Simulation summary

With r²SCAN+rVV10, we obtain for K₂SnAs₂ (Ibam) a net moment of 0.00 μB per atom.